DFT results

crystal, space group, system, theory, "distance from the Co atom to its nearest neighbour, P (charge +1) [Å]", displacement of the Co atom from the lattice site (charge +1) [Å], "distance from the Co atom to its nearest neighbour, P (charge -1) [Å]", displacement of the Co atom from the lattice site (charge -1) [Å]
Al3InP4, #215, "Al-site Co, ordered alloy", r²SCAN, 2.22, 0.01, 2.33, 0.00